Calculated properties

formula & symmetry & case & theory & result \\
\hline
triclinic Mg4HfSnSi2N8 & P1, #1 & - & PBEsol & average volume per atom 12 A^3/atom \\
cubic RbBiO3 & Pm-3m, #221 & - & PBEsol & νH 0.191; isotropic aggregate VP 5.074 km s⁻¹; transverse elastic wave velocity in the polycrystal 3.137 km s⁻¹; elastic-constant Debye temperature TD 413.8 K \\
orthorhombic Pb3HfTi2O9 & Cmmm, #65 & - & PBE & ΔHf -2.4 eV atom⁻¹ \\
trigonal Sn2Zn2S3Se & P3m1, #156 & keeping the Hg2Zn2S3Se lattice & PBE & DOS near EF (about ±0.2 eV) 0.097 states/eV per atom \\